Computed values

| formula | theory | remark | result |
|---|---|---|---|
| face-centered cubic Ag(110) deposited on orthorhombic LiC(112), fit 4 | r2SCAN+rVV10 | this method failed a lab check: work of separation | work of separation per unit area 0.782 J/m^2 |
| fcc Pt(110) deposited on orthorhombic Mo2C(101) | r2SCAN+rVV10 | - | work of separation per unit area 5.31 J/m^2; shortest interfacial contact distance 2.10 Å; ΔΦ (Pt relative to Mo2C) 1.43 eV |